Computed values

Crystal, Space group, System, Method, Remark, Result, experiment
hexagonal TiZnGa(112̄0) slab, "P6̄m2, no. 187", 16.7 Å thick, r²SCAN+SOC, -, theoretical band gap Eg 0.00 eV, -
LuTlPo2, R-3m, -, HSE12s, -, theoretical band gap Eg 0.82 eV, -
HfZrCN, I-4m2, "neutral N vacancy, 32-atom cell, from the pure elements", HSE, doubtful: it includes the strain energy of another functional's geometry, formation energy E_f 3.61 eV, -
Fe6Ga, R-3m, -, PBEsol+DMFT, -, theoretical band gap Eg 0.00 eV, -
rhombohedral Cd₂In₂O₅, "R3m, no. 160", -, DFT-LDA, -, theoretical electronic gap between occupied and empty levels 0.103 eV, -
orthorhombic Ba₄Ti₃O₁₀, "Fmm2, no. 42", "Se(O) center (site 3 of 4), substitution level 1/20", r²SCAN+SOC, -, theoretical largest energy gap near the Fermi level 1.835 eV; theoretical electronic gap between occupied and empty levels 1.835 eV, -
orthorhombic CsAgF₃, "Cmmm, no. 65", "neutral v(Cs) center, calculated in a cell of 30 atoms", r²SCAN, -, average displacement of first-nearest-neighbor atoms away from the defect site 0.064 Å; maximum displacement of a host atom from its unrelaxed position 0.097 Å, -
orthorhombic HfTa₂NbC₄, "Pmm2, no. 25", "neutral v(Nb) center, relative to the pure elements, supercell of 32 atoms", r²SCAN+SOC, doubtful: it includes the strain energy of another functional's geometry, formation energy E_f 4.67 eV, -
monoclinic Al₈AsP₃Sb₄, "C2, no. 5", -, GGA-PBEsol, -, harmonic average of the effective mass of holes over crystal directions 0.273 m₀; mixing energy relative to Al₂AsSb and Al₂PSb in the I4̄2d structure 1.329 meV/atom, -
monoclinic SnSi₅C₄Ge₂, "Pm, no. 6", "neutral v(Si) center (site 3 of 5), relative to the pure elements, supercell of 24 atoms", SevenNet-l3i5 (machine-learned potential), -, formation energy E_f -0.20 eV, -
CoPSe, Pbca, "(001) surface, 16.6 Å film", GGA-PBEsol, -, ionization potential (IP) 4.85 eV, -
litharge (lead(II) oxide), -, "Na(Pb) center, substitution level 1/16", GGA-PBEsol, -, theoretical largest energy gap near the Fermi level 1.092 eV; theoretical electronic gap between occupied and empty levels 0.000 eV, "undoped PbO (litharge (α, tetragonal), P4/nmm): band gap = 1.9 eV"
hexagonal V₃MoN₄, "P6̄m2, no. 187", -, N12, -, theoretical band gap Eg 0.00 eV, -
Ga3Al3P5Sb, P3m1, "Zn substituting for Al (site 1 of 3), 1 in 9", HSE, -, theoretical largest energy gap near the Fermi level 0.452 eV; theoretical electronic gap between occupied and empty levels 0.000 eV, -
cubic TiAuAl, "F4̄3m, no. 216", -, HSE, -, theoretical band gap Eg 1.07 eV, -
MgZrN2, I41/amd, "(110) surface, 4.7 Å film", GGA-PBEsol, -, ionization potential (IP) 3.69 eV, -
rhombohedral zirconium monophosphide, "R3m, no. 160", -, r²SCAN, -, electronic density of states near the Fermi level (within about 0.4 eV) 0.264 states/eV per atom, -
tetragonal Ta₂MoMnRu₂, "I4mm, no. 107", -, r²SCAN, -, electronic density of states near the Fermi level (within about 0.4 eV) 0.734 states/eV per atom, -
BaSiTe3, P-1, "(100) surface, 11.3 Å film", HSE, -, EA 3.29 eV, -
tetragonal Y₅Pd₄In(110) slab, "P4/mmm, no. 123", 4.9 Å thick, HSE, -, theoretical band gap Eg 0.00 eV, -
FeCoNi, -, "(001) film, about 11 Å thick (on the ordered crystal's own axes), with Cu for the outermost Fe", GGA-PBEsol, -, magnetization M 1.31 μB/atom, -
tetragonal BaNi₄Au₈, "I4/mmm, no. 139", "neutral Bᵢ center, calculated in a cell of 26 atoms", SCAN+rVV10, -, electronic density of states near the Fermi level (within about 0.4 eV) 0.696 states/eV per atom, -
monoclinic AgBi₂F₈(110) slab, "C2/m, no. 12", 10.5 Å thick, HSE, -, electronic density of states near the Fermi level (within about 0.2 eV) 0.160 states/eV per atom, -
hexagonal MoSi₂C₃, "P6₃mc, no. 186", "N(C) center (next to 3 Mo and 1 Si), substitution level 1/24", r²SCAN, -, energy of substitution -1.37 eV, -